First-principles data

| Crystal | Case | Method | Remark | Result |
|---|---|---|---|---|
| reaction Cu(dmap)2(a) → Cu(CH3N(CH3)CH2C(CH3)O)(dmap)(a) + H(a) on Al-terminated θ-CuAl2(001) predosed with 2.7 CH3CH(CH2)CH3 per nm² | 1.83 nm² cell, dmap: 1-dimethylamino-2-propoxide | optB88-vdW//rev-vdW-DF2 | the same calculation in rev-vdW-DF2 missed its lab check on clean surfaces' barriers; the surface itself rearranges; the search may have missed a lower arrangement of the layer; it binds differently on the clean surface | ΔE_TS relative to the clean surface (gas-phase reference for both) 0.35 eV |
| amorphous HfO2 on amorphous InGaZn4O7 | O atom (bonded to 1 Ga at 1.88 Å, 2 Zn at 1.97 to 2.02 Å and 1 Hf at 2.30 Å; 2.6 Å from the defect's centre; 0.8 Å into the amorphous InGaZn4O7 from the interface) at an O vacancy with added F (charge +1; 1.8 Å into the amorphous HfO2 from the interface) in a stack | HSE06 | one small model of the interface | ground-state IAO charge of O -1.07 e |
| Ru(0001)-(2×2)-O (hcp hollow, 1/4 ML) | band of the bend of CH bonded to two C and Pt (mixed with the C-C stretch of CH bonded to two C and Pt; rock of CH3 bonded to C; the 4th highest in wavenumber of 7 such; one mode per cell) at the reacting site after the step Pt(MeCp)Me3 → Pt(MeCp)Me2* + Me*, in-plane cell area of 1.0 nm² | PBEsol | such values missed their lab check in r2SCAN+rVV10; the product may have lower forms | vibrational frequency in the harmonic approximation 962 cm⁻¹ |
| reaction of Mo(CH2CHCH2)4 with N2H4 to form Mo(CH2CHCH2)3(NH2NH) and CH3CHCH2 in the gas phase | - | PBE0-D3(BJ)//ωB97X-D3(BJ) | the same calculation in ωB97M-V missed its lab check on transition metals' reaction enthalpies | enthalpy of reaction at 298 K -45.5 kJ/mol |
| GaN | Mo_Ga, charge +1, spin 1, about C3v symmetry, nucleus: N with 4 Ga at 1.93 to 1.96 Å, 4.49 Å from the atom with the most spin, mean of 6 alike | DD-PBE0 on HSE06 geometries | - | ¹⁴N Fermi contact hyperfine constant 0.50 MHz; ¹⁴N anisotropic hyperfine constant b (A∥ = a + 2b) 0.10 MHz; ¹⁴N NQCC -0.07 MHz; spin density integrated over the atom's Voronoi cell 0.003 electrons |
| layered hexagonal (held flat) AlN with Sr on 8.33% of the cation sites and Ti on 8.33% of the cation sites | stress-free, one quasi-random Al40Sr4Ti4N48 cell | LDA | not checked against measurements | energy relative to the wurtzite-type (B4) structure 214.1 meV per formula unit |
| Si–Si bond cleavage in the silicon cluster model SiH3-SiH3 by HF in water | 4 additional explicit water molecules, 1 M etchant, associative mechanism | ωB97M-V/SMD//B3LYP-D4 | this method missed its lab check | electronic energy of the entrance-channel complex relative to the separated-reactant asymptote -16.6 kJ/mol; TS1 electronic energy relative to infinitely separated reactants (Si-F bond forming, 2 H transfers) 32.9 kJ/mol; electronic energy change on forming the intermediate adduct from the isolated reactants 23.2 kJ/mol; product complex (PC) electronic energy relative to infinitely separated reactants -109.5 kJ/mol |
| SiH3I + AlH3 → SiH4 + AlH2I (gas-phase ligand exchange) | - | transition-state theory with Eckart tunneling on PW6B95-D3(BJ)//ωB97X-D3(BJ) | not checked against measurements | log₁₀ of the second-order rate constant (cm³ molecule⁻¹ s⁻¹) in the infinite-pressure limit at 100 °C -12.5; log₁₀ of the second-order rate constant (cm³ molecule⁻¹ s⁻¹) in the infinite-pressure limit at 200 °C -12.5; log₁₀ of the second-order rate constant (cm³ molecule⁻¹ s⁻¹) in the infinite-pressure limit at 300 °C -12.5; log₁₀ of the second-order rate constant (cm³ molecule⁻¹ s⁻¹) in the infinite-pressure limit at 400 °C -12.4 |